Computed values

An interstitial Ni atom in α-alumina (R-3c, #167) (defect charge +2, spin magnetic moment 2 μB) was studied in GGA-PBEsol, where its Ni-O bond length (6 nearest O atoms) equals 1.98 angstrom, its harmonic nickel–oxygen stretch constant for the 6 closest oxygen atoms equals 7.4 eV/Å², its Ni-Al bond length (2 nearest Al atoms) equals 2.23 angstrom and its harmonic nickel–aluminum stretch constant for the 2 closest aluminum atoms equals 9.3 eV/Å².